Simulation summary

When a polar o-phase (Pca21) HfO2 (100) film with 4 layers of metal ions and vacuum on both sides (polar along c, each face carrying 2 H2O per 25 Å² surface cell) is calculated with PBEsol on r²SCAN+rVV10 geometries (remark: not checked against measurements), the relative energy ΔE taking the bulk m-phase (P21/c) and isolated H2O at 0 K as zero is -9.4 meV per cation.